Crystal; Space group; Case; experiment; Theory; Remark; Result
trigonal AlMo2; P-3m1; -; -; r²SCAN+SOC; -; "D(E) averaged from about 0.2 eV below to about 0.2 eV above E_F 0.469 states/eV per atom; mean Fermi velocity ⟨v_F⟩ 6.273 10⁵ m/s"
Ni2BaSi; -; (100)-cut slab, about 10 Å thick, with La for the outermost Ba; -; PBEsol; -; D(E) averaged from about 0.2 eV below to about 0.2 eV above E_F 0.781 states/eV per atom
UPS; P4/nmm; -; ordered moment = 1.6 μB (ZrSiS type, for U); r2SCAN; -; "D(E) averaged from about 0.2 eV below to about 0.2 eV above E_F 0.893 states/eV per atom; spin polarisation of the electronic states near the Fermi level 72.47 %; maximum spin magnetic moment on a single atom 2.207 μB"
Al3Cr; -; (0001)-cut slab, about 9 Å thick, with In for the outermost Al; -; HSE06; -; "D(E) averaged from about 0.2 eV below to about 0.2 eV above E_F 0.330 states/eV per atom; spin polarisation of the electronic states near the Fermi level -29.00 %; maximum spin magnetic moment on a single atom 3.668 μB"
cubic NiIrScY(110) slab; F-43m; 11.6 Å film; -; v2-sregTM; -; D(E) averaged from about 0.2 eV below to about 0.2 eV above E_F 0.587 states/eV per atom
YIrO4; P21/c; (001) surface, 10.8 Å film; -; PBEsol; -; D(E) averaged from about 0.2 eV below to about 0.2 eV above E_F 0.574 states/eV per atom
SrScAs; I4/mmm; (100) surface, 4.4 Å film; -; HSE06; -; D(E) averaged from about 0.2 eV below to about 0.2 eV above E_F 1.168 states/eV per atom
orthorhombic NiZrGe(010) slab; Pnma; 3.9 Å film; -; r2SCAN; -; D(E) averaged from about 0.2 eV below to about 0.2 eV above E_F 0.517 states/eV per atom
In2Hf; -; (010)-cut slab, about 14 Å thick, with Al for the outermost In; -; SCAN+rVV10; -; D(E) averaged from about 0.2 eV below to about 0.2 eV above E_F 0.370 states/eV per atom
trigonal Pd2Te3(10-10) slab; P-3m1; 10.6 Å film; -; r2SCAN; -; D(E) averaged from about 0.2 eV below to about 0.2 eV above E_F 0.316 states/eV per atom
tetragonal NiRhSrSb2(100) slab; P4/nmm; 6.7 Å film; -; HLE17; -; D(E) averaged from about 0.2 eV below to about 0.2 eV above E_F 0.627 states/eV per atom
trigonal Ni2IrSb6(11-20) slab; P-31m; 9.9 Å film; -; HSE06; doubtful; D(E) averaged from about 0.2 eV below to about 0.2 eV above E_F 0.350 states/eV per atom
monoclinic Bi3SbTe2(010) slab; C2/c; 13.9 Å film; -; HSE06; -; D(E) averaged from about 0.2 eV below to about 0.2 eV above E_F 0.417 states/eV per atom
tetragonal In5Ti2(100) slab; P4/mbm; 9.9 Å film; -; LDA; -; D(E) averaged from about 0.2 eV below to about 0.2 eV above E_F 0.953 states/eV per atom
marcasite-type NiSe2(100) slab; -; 4.8 Å film; -; HSE06; -; D(E) averaged from about 0.2 eV below to about 0.2 eV above E_F 0.666 states/eV per atom
tetragonal SnRuCa(100) slab; P4/nmm; 13.5 Å film; -; r2SCAN; -; D(E) averaged from about 0.2 eV below to about 0.2 eV above E_F 0.515 states/eV per atom
V5Ru2Fe; I4/mmm; (100) surface, 4.1 Å film; -; r2SCAN; -; D(E) averaged from about 0.2 eV below to about 0.2 eV above E_F 1.118 states/eV per atom
Mg4SnSb; P4/mmm; (101) surface, 7.8 Å film; -; BEEF-vdW; -; D(E) averaged from about 0.2 eV below to about 0.2 eV above E_F 0.222 states/eV per atom
La; -; (0001) film, about 15 Å thick, with Ca for the outermost La; -; PBEsol; -; D(E) averaged from about 0.2 eV below to about 0.2 eV above E_F 2.285 states/eV per atom
Rh2In2Sn; P4/mbm; (100) surface, 10.6 Å film; -; vdW-DF-cx; -; D(E) averaged from about 0.2 eV below to about 0.2 eV above E_F 0.610 states/eV per atom
cubic UAs(110) slab; Pm-3m; 7.3 Å film; -; HSEsol; -; "D(E) averaged from about 0.2 eV below to about 0.2 eV above E_F 0.364 states/eV per atom; spin polarisation of the electronic states near the Fermi level 64.40 %"
Hf2ZnC; Cmcm; (001) surface, 8.9 Å film; -; PBEsol; -; D(E) averaged from about 0.2 eV below to about 0.2 eV above E_F 0.538 states/eV per atom
Cr8Mo; -; (101)-cut slab, about 8 Å thick ({310} on the underlying cubic axes); -; HLE17; -; D(E) averaged from about 0.2 eV below to about 0.2 eV above E_F 1.244 states/eV per atom
monoclinic Ti4C2O(001) slab; C2/m; 13.9 Å film; -; BEEF-vdW; -; D(E) averaged from about 0.2 eV below to about 0.2 eV above E_F 0.605 states/eV per atom